Simulation summary

## Ga7AlAs8 in F-43m, Ir on Al's site, an ordered alloy
DFT-HSE06 results
remark: a charge may not be stable
maximum stable charge state: 2 e

## rhombohedral PZT 50/50 (Pb2ZrTiO6) in R3m, point defect Ir(Ti)
r2SCAN with HSE06 band edges results
remark: a further charge may be stable
maximum stable charge state: 5 e
lowest value of q among the stable charge states: -5 e